| Compound | System | Functional | Remark | Result |
|---|---|---|---|---|
| aqueous Si–O scission in a SiF3-OSiH3 cluster used to model SiO2 (H2O as the attacking species, ethylenediamine as the promoter) | 3 additional explicit water molecules, 1 M etchant, associative mechanism | ωB97M-V/SMD//B3LYP-D4 | this method missed its lab check; the change with temperature is unreliable; another path, with a much lower barrier, may be taken instead | Gibbs energy barrier at 80 °C (largest rise from the reactants or any minimum reached first) 40.1 kJ/mol; log10 of the Eyring rate per bond in s⁻¹ (80 °C, 1 mol/L of etchant) 6.9 |
| reaction of H3O⁺(aq) with the low-k SiOCH model cluster Si(OSiH3)2(CH3)-OSiH3 that hydrolyzes the Si–O bond | 3 additional explicit water molecules, 1 M etchant, associative mechanism | ωB97M-V/SMD//B3LYP-D4 | this method missed its lab check; the change with temperature is unreliable; probably too high, as the hydronium must stay beside the bond | Gibbs energy barrier at 80 °C (largest rise from the reactants or any minimum reached first) 107.5 kJ/mol; log10 of the Eyring rate per bond in s⁻¹ (80 °C, 1 mol/L of etchant) -3.0; Gibbs energy barrier at 160 °C (largest rise from the reactants or any minimum reached first) 123.7 kJ/mol; log10 of the Eyring rate per bond in s⁻¹ (160 °C, 1 mol/L of etchant) -2.0 |
| H3PO4-induced splitting of Si(OH)F2-OSiH3 (SiO2 model cluster) at its Si–O bond with H3O⁺ as co-reactant under aqueous conditions | 1 M pre-complexed etchant, +3 explicit H2O, associative route | ωB97M-V/SMD//B3LYP-D4 | this method missed its lab check; the change with temperature is unreliable | Gibbs energy barrier at 80 °C (largest rise from the reactants or any minimum reached first) 66.8 kJ/mol; log10 of the Eyring rate per bond in s⁻¹ (80 °C, 1 mol/L of preassociated etchant) 3.0; Gibbs energy barrier at 160 °C (largest rise from the reactants or any minimum reached first) 82.6 kJ/mol; log10 of the Eyring rate per bond in s⁻¹ (160 °C, 1 mol/L of preassociated etchant) 3.0 |
| aqueous Sn(OH)3-OSn(OH)3 + OH⁻ reaction (Sn–O cleavage, SnO2 cluster model) | 1 further explicit water, etchant at 1 mol/L, hydrolysis | ωB97M-V/SMD//B3LYP-D4 | this method missed its lab check; the change with temperature is unreliable; the metal has fewer neighbors than in many solids, so may react far more easily than its film; the metal may hold too few waters; with so few waters the separated reactants lie too high, so the etchant seems too reactive; ωB97M-V's barriers on metals are below measured ones; forms with a further bridge, which can be much lower, were left out | Gibbs energy barrier at 80 °C (largest rise from the reactants or any minimum reached first) 47.9 kJ/mol; log10 of the Eyring rate per bond in s⁻¹ (80 °C, 1 mol/L of etchant) 5.8 |
| the aqueous cleavage of the Si-N bond of SiH(NH2)2-NHSiH3 (a cluster model of hydrogen-rich nitride or polysilazane) by HF | 3 further explicit waters, etchant at 1 mol/L, associative path | ωB97M-V/SMD//B3LYP-D4 | this method missed its lab check; the change with temperature is unreliable; probably overstates the barrier, as another protonated group would leave first; ωB97M-V's Si-N barriers are far below those from measured etch rates | Gibbs energy barrier at 80 °C (largest rise from the reactants or any minimum reached first) 65.8 kJ/mol; log10 of the Eyring rate per bond in s⁻¹ (80 °C, 1 mol/L of etchant) 3.1 |
| acid hydrolysis of the In–N bond in the InN cluster model In(OH)2(H2O)-NHIn(OH)2(H2O) by aqueous H3O⁺ | 3 more waters included explicitly, 1 mol dm⁻³ etchant, proceeds by hydrolysis | ωB97M-V/SMD//B3LYP-D4 | this method missed its lab check; the change with temperature is unreliable; the metal has fewer neighbors than in many solids, so may react far more easily than its film; the metal may hold too few waters; ωB97M-V's barriers on metals are below measured ones; forms with a further bridge, which can be much lower, were left out | Gibbs energy barrier at 80 °C (largest rise from the reactants or any minimum reached first) 78.1 kJ/mol; log10 of the Eyring rate per bond in s⁻¹ (80 °C, 1 mol/L of etchant) 1.3; Gibbs energy barrier at 160 °C (largest rise from the reactants or any minimum reached first) 79.8 kJ/mol; log10 of the Eyring rate per bond in s⁻¹ (160 °C, 1 mol/L of etchant) 3.3 |
| HF-promoted Si–N hydrolysis of the silicon nitride model cluster Si(OH)3-N(SiH3)2 in water | 3 additional explicit water molecules, 1 M etchant, associative mechanism | ωB97M-V/SMD//B3LYP-D4 | this method missed its lab check; the change with temperature is unreliable; ωB97M-V's Si-N barriers are far below those from measured etch rates | Gibbs energy barrier at 80 °C (largest rise from the reactants or any minimum reached first) 92.6 kJ/mol; log10 of the Eyring rate per bond in s⁻¹ (80 °C, 1 mol/L of etchant) -0.8 |
| aqueous Si(GeH3)2(OH)-GeH3 + OH⁻ reaction (Si–Ge cleavage, SiGe cluster model) | 3 additional explicit water molecules, 1 M etchant, associative mechanism | ωB97M-V/SMD//B3LYP-D4 | this method missed its lab check; the change with temperature is unreliable; ωB97M-V's barriers for Ge and SiGe are far above those from measured etch rates | Gibbs energy barrier at 80 °C (largest rise from the reactants or any minimum reached first) 61.0 kJ/mol; log10 of the Eyring rate per bond in s⁻¹ (80 °C, 1 mol/L of etchant) 3.8 |
| Al–O bond cleavage in the aluminum silicate cluster model [Al(OH)3–OSi(OH)3]⁻ by aqueous HF | extra explicit waters: 3, etchant: 1 M, path: new group binds to the metal first | ωB97M-V/SMD//B3LYP-D4 | this method missed its lab check; the change with temperature is unreliable; the metal has fewer neighbors than in many solids, so may react far more easily than its film; the metal may hold too few waters; ωB97M-V's barriers on metals are below measured ones; forms with a further bridge, which can be much lower, were left out | Gibbs energy barrier at 80 °C (largest rise from the reactants or any minimum reached first) 69.8 kJ/mol; log10 of the Eyring rate per bond in s⁻¹ (80 °C, 1 mol/L of etchant) 2.5 |
| OH⁻-induced Si–N bond scission at the Si(OH)2-NH unit of the silicon nitride model ring Si(OH)2NH(SiH2NH)3 in water | 3 additional explicit water molecules, 1 M etchant, associative mechanism | ωB97M-V/SMD//B3LYP-D4 | this method missed its lab check; the change with temperature is unreliable; ωB97M-V's Si-N barriers are far below those from measured etch rates | Gibbs energy barrier at 80 °C (largest rise from the reactants or any minimum reached first) 69.6 kJ/mol; log10 of the Eyring rate per bond in s⁻¹ (80 °C, 1 mol/L of etchant) 2.6 |
| the aqueous cleavage of the Si-O bond of Si(OSiH3)3-OH (a cluster model of SiO2) by F⁻ | 3 further explicit waters, etchant at 1 mol/L, associative path | ωB97M-V/SMD//B3LYP-D4 | this method missed its lab check; the change with temperature is unreliable | Gibbs energy barrier at 80 °C (largest rise from the reactants or any minimum reached first) 102.3 kJ/mol; log10 of the Eyring rate per bond in s⁻¹ (80 °C, 1 mol/L of etchant) -2.3 |